Task: estimate the r²SCAN result for rhombohedral LaAlO3 (R-3c, #167).
Answer: net spin moment 0.00 Bohr magnetons per atom